Simulation summary

clean Si(001)-(2×1) apart from the reaction site, reaction Cl* + H* → HCl(g) (recombinative desorption) at neighbouring atoms of two dimers in one row (Si-Cl and Si-H), cell cross-section 2.36 nm² parallel to the surface by r2SCAN+rVV10 => zero-point vibrational contribution to the energy of reaction to the separated products -0.08 eV